DFT results

Calculations on the (11-20) surface plane of InSbO3 in R3m (11.9 Å film) with DFT (r2SCAN) (remark: doubtful: the cells may differ in a second way, such as a distortion that only some of them made, so their differences needn't come from the stated change) yield a theoretical band gap of 3.22 eV.
Calculations on a thin film exposing the (010) face of AlCu (about 8 Å thick (on the ordered crystal's own axes), with In for the outermost Al) with DFT (PBEsol) yield a mean NN distance of 2.484 Å, a thickness d from the bottommost to the topmost atom of 6.929 Å and a nearest-neighbour distance from a substitution site to the rest of the slab of 2.549 Å.
With DFT (r2SCAN), we obtain for neutral N_i in Ti2CrCN2 in Immm (30-atom cell) an electronic DOS in a window of about ±0.4 eV centered on the Fermi energy of 0.236 states/eV per atom, a spin polarization P close to the Fermi level of -27.51 %, a M_tot per cell of 11.06 μ_B and a highest spin moment of any atom of 2.281 μ_B.
With DFT (r2SCAN), we obtain for the (110) surface plane of Pd2Cu in I4/mmm (9.6 Å film) a mean NN distance of 2.584 Å, an extent of the slab's atomic coordinates along the surface normal of 7.711 Å and a shortest interatomic distance d_min of 2.556 Å.
Calculations on Ga2In3BAsSb5 in Pmm2 with PET-OMAD-S (machine-learned potential) yield a polycrystalline longitudinal sound velocity of 3.782 km s⁻¹, a transverse sound velocity vt of the polycrystalline aggregate of 2.024 km s⁻¹ and a ΘD (elastic) of 220.9 K.
Calculations on TaBSe in R-3m with DFT (r2SCAN) yield a theoretical band gap of 0.00 eV.
Calculations on neutral O_i in ordered InTe0.25Se0.5S0.25 in Pm (32-atom cell) with r²SCAN+D3(BJ) yield a maximum host-atom displacement of 0.515 Å.
Calculations on the (010) surface plane of Ag2AlTe3 in Cc (6.6 Å film) with DFT-LDA yield an electron work function of 5.64 eV.
Calculations on In substituting for Al in YGaAl2 in P4/mmm (1 in 16) with LDA (VWN) yield an electronic DOS in a window of about ±0.4 eV centered on the Fermi energy of 0.356 states/eV per atom.
With DFT (PBEsol), we obtain for Bi2LaAlO6 in R3 (remark: doubtful) a hole eff. mass (directional harmonic avg.) of 2.327 m_0.
With MACE-MPA-0 (machine-learned potential), we obtain for BaSr2Pd in Cmcm a Voigt–Reuss–Hill shear modulus of 9.23 GPa, a Young's modulus (Voigt–Reuss–Hill average) of 23.94 GPa, a νH of 0.297, a polycrystalline longitudinal sound velocity of 2.757 km s⁻¹, a transverse sound velocity vt of the polycrystalline aggregate of 1.482 km s⁻¹ and a ΘD (elastic) of 142.4 K.
With DFT (PBEsol), we obtain for the (100) surface of GaAl2N3 in I-4m2 (9.4 Å film) an electron affinity χ of 3.49 eV.
Calculations on Rh4NiZnIn2 in P4/mmm with r²SCAN-L yield an electronic DOS in a window of about ±0.4 eV centered on the Fermi energy of 0.604 states/eV per atom, a spin polarization P close to the Fermi level of -43.65 % and a highest spin moment of any atom of 0.997 μ_B.
With r²SCAN+SOC, we obtain for a neutral V vacancy in NbVAl2 in P4/mmm (32-atom cell, from the pure elements) a formation enthalpy of 1.30 eV.
With BLYP, we obtain for Pb_Na (site 1 of 2) in KNa2LaCl6 in R3 (1 in 6) (remark: doubtful: it includes the strain energy of another functional's geometry) a ΔE_sub of 3.37 eV.
Calculations on the (101) surface plane of Ru4FeIr4 in I4/mmm (6.8 Å film) with PET-OMat-S (machine-learned potential) yield a surface formation energy of 2.98 J m⁻².
Calculations on Pd_Cu in TlCuS in P4/nmm (1 in 8) with r²SCAN+rVV10 yield a ΔE_sub of 0.20 eV.
Calculations on ordered Mg0.125Zn0.875S0.5Se0.5 in P3m1 with hybrid DFT (HSE06) yield a formation energy of -0.99 eV/atom.
With optPBE-vdW, we obtain for Pd_In in cubic indium nitride (1 in 16) a M_tot per cell of 2.924 μ_B and a highest spin moment of any atom of 1.173 μ_B.
With HSE06+D3(BJ), we obtain for Ga2Se5 in C2/m a hole eff. mass (directional harmonic avg.) of 0.349 m_0, a Voigt–Reuss–Hill shear modulus of 19.77 GPa, a Young's modulus (Voigt–Reuss–Hill average) of 48.03 GPa and a νH of 0.215.
With DFT (r2SCAN), we obtain for Fe_W (site 1 of 2) in NbW3Se8 in Imm2 (1 in 6) an electronic DOS in a window of about ±0.4 eV centered on the Fermi energy of 0.099 states/eV per atom.
Calculations on Al_Cd (next to 1 S and 3 Te) in ordered Mg0.5Cd0.5S0.5Te0.5 in R3m (1 in 8) with hybrid DFT (HSE06) yield a theoretical max. energy gap near EF of 1.543 eV and a theoretical electronic gap between occupied and empty levels of 0.000 eV.
With hybrid DFT (HSE06), we obtain for the (010) surface of PbCd3Se2Te2 in Amm2 (15.1 Å film) a theoretical band gap of 2.05 eV.
With DFT (r2SCAN), we obtain for the (110) surface plane of InNbO4 (indium niobate) in C2/m (11.1 Å film) an ionization energy of 7.24 eV.
Calculations on the (001) surface plane of Ir2Si in Pnma (11.5 Å film) with DFT (r2SCAN) yield a surface formation energy of 2.17 J m⁻².
Calculations on Rh2ZnGe in Fm-3m with HSE12s yield a theoretical band gap of 0.00 eV.
With DFT (r2SCAN), we obtain for Lu_V (12-fold site) in V5Se4 in I4/m (1 in 15) an electronic DOS in a window of about ±0.4 eV centered on the Fermi energy of 0.721 states/eV per atom.
Calculations on Ga_Au (5-fold site) in Sr2Au3Zn4Al in C222 (1 in 9) with optB88-vdW yield an electronic DOS in a window of about ±0.4 eV centered on the Fermi energy of 0.443 states/eV per atom.
With rVV10, we obtain for Cu substituting for In in Bi2Te3-type In2Te3 in R-3m (1 in 14) a ΔE_sub of 1.15 eV.
Calculations on neutral Va_Si (site 5 of 7) in GeSi13 in C2 (56-atom cell, Ge-rich) with DFT (r2SCAN) (remark: doubtful: it includes the strain energy of another functional's geometry) yield a formation enthalpy of 4.07 eV.
With MACE-MPA-0 (machine-learned potential), we obtain for NiAl12 in Im-3 a Voigt–Reuss–Hill shear modulus of 28.67 GPa, a Young's modulus (Voigt–Reuss–Hill average) of 76.71 GPa, a second-order elastic constant C11 of 123.5 GPa, a second-order elastic constant C12 of 56.69 GPa, a second-order elastic constant C44 of 25.89 GPa and a νH of 0.338.
Calculations on V4MoSn in Amm2 with DFT (r2SCAN) yield a formation energy of -0.07 eV/atom.